Crystal	Space group	Case	Theory	Remark	Result	experiment
orthorhombic KCNS	-	neutral S monovacancy, 32 atoms per supercell	HSE06@PBE	-	calculated widest gap near the Fermi level 5.311 eV; calculated gap between filled and empty levels 5.311 eV	-
columbium	-	thin (001)-oriented layer, ~14 Å thick, outermost Nb replaced by Ta	DFT (LDA)	-	calculated band gap 0.00 eV	-
rhombohedral Cd₂Zn₃O₅	R3̄m	-	DFT-HSE06	-	calculated widest gap near the Fermi level 1.690 eV; calculated gap between filled and empty levels 1.690 eV	Cd0.4Zn0.6O (alloy, wurtzite, P63mc): optical gap 2.95 eV (direct, electrodeposited polycrystalline film, optical transmission)
monoclinic Y₂Sc₃SiTe₅	C2/m	-	DFT-HSE06	-	calculated band gap 0.00 eV	-
monoclinic gallium sesquitelluride	Cm	neutral Ga monovacancy, 35 atoms per supercell	DFT-HSE06	-	calculated widest gap near the Fermi level 1.081 eV; calculated gap between filled and empty levels 0.000 eV	undoped Ga2Te3 (F-43m): band gap 1.3 eV
tetragonal Ba₈Mg₂InSn	I4/mmm	-	DFT-PBEsol	-	energy of formation -0.23 eV/atom	-
monoclinic Ac₂ZnMnO₆	C2/m	neutral O monovacancy (site 1 of 2), 30 atoms per supercell	B3LYP	doubtful: the moment doesn't fit the electron count, so bands are partly filled on this k-mesh	calculated widest gap near the Fermi level 1.755 eV; calculated gap between filled and empty levels 0.000 eV; net spin moment of the cell 10 μB; largest spin moment on one atom 3.218 μB	-
monoclinic Hg₃Zn₁₂S₃As₂Se₁₀	Cm	dopants on mutually distant sites	DFT-r2SCAN	-	lattice constant a 6.911 Å; lattice constant b 12.00 Å; lattice constant c 16.90 Å; shortest distance between the two As atoms 7.610 Å	-
chalcopyrite ZnGeAs2	I-42d	Se substituting for Ge, 1 in 8	DFT-HSE06	doubtful: it includes the strain energy of another functional's geometry	substitution energy 2.25 eV	-
MnPt2Cu5	Pbam	neutral Mn vacancy, 32-atom cell	HISS	-	density of states within about 0.4 eV of the Fermi level 0.182 states/eV per atom; spin polarisation near the Fermi level -0.80 %; net spin moment of the cell 4.887 μB; largest spin moment on one atom 4.439 μB	-
tetragonal Hf₃TaRu₄	P4/mmm	neutral Ta monovacancy, 32 atoms per supercell	DFT-r2SCAN	-	density of states within about 0.4 eV of the Fermi level 0.211 states/eV per atom	-
Y2Cu2O5	C2/m	(100) surface, 11.5 Å film	MACE-MPA-0 (machine-learned potential)	-	surface energy 0.64 J/m2	-